{"formula": "CaBe2N2", "sg": "I4/mcm", "case": "(001) surface, another cut", "xc": "r²SCAN+rVV10", "remark": "may be polar", "surface energy γ [J/m²]": 2.3}
{"formula": "cubic MgO₆Pb₂W", "xc": "r²SCAN+rVV10, averaged at 300 K", "mean hole effective mass m_h* [m_e]": 0.52}
{"formula": "1:1:1 H/I/SH-terminated Si(111) surface (ε = −2.5%)", "xc": "PBEsol", "E_grafting [eV per site]": -0.380}
{"formula": "crystal of CuGaSe₂ with zinc doping of 10^20.7 per cm³, thermally annealed at 400 °C following 950 °C growth at anion share 1 and copper share 1 under hydrogen at 10^−2 bar", "xc": "VASP (PBEsol)", "log₁₀(p/cm⁻³)": 21.07, "acceptor level E_A [eV]": 0.0408, "log10 of the compensating charge density in e/cm³": 20.16, "supersaturation expressed as a chemical potential difference [eV]": -0.307}